Computed values

| Formula | Case | Method | Remark | Result |
|---|---|---|---|---|
| ferroelectric orthorhombic HfO<sub>2</sub> | nearest-neighbor V<sub>O</sub>–Sr<sub>Hf</sub> pair, charge +1, spin 1/2, on the O site with 3 Hf at a mean 2.10 Å, about C1 symmetry, nucleus: Hf with 7 O at 2.09 to 2.24 Å, 3.79 Å from the atom with the most spin | DD-PBE0 on HSE06 geometries | this charge is never the stable one; the electron may be partly the host's own | net spin on the atom (in its Voronoi cell) 0.001 electrons |
| 4H-SiC | nearest-neighbor F<sub>i</sub>–Ti<sub>Si</sub> pair, 4H polytype, charge 0, spin 1/2, on the quasi-cubic site of Si, about Cs symmetry, nucleus: Si with 4 C at 1.83 to 1.91 Å, 3.23 Å from the atom with the most spin, mean of 2 alike | hybrid DFT (HSE06) | this charge is never the stable one | net spin on the atom (in its Voronoi cell) 0.006 electrons; net s spin on the atom (in its PAW sphere) 0.002 electrons; net p spin on the atom (in its PAW sphere) 0.002 electrons |
| diamond cubic Si | nearest-neighbor Se<sub>Si</sub>–Au<sub>Si</sub> pair, charge +2, spin 1/2, about Cs symmetry, nucleus: Au with 3 Si at 2.41 to 2.43 Å and 1 Se at 2.71 Å, part of the defect, 2.41 Å from the atom with the most spin | DD-PBE0 on HSE06 geometries | - | net spin on the atom (in its Voronoi cell) 0.162 electrons |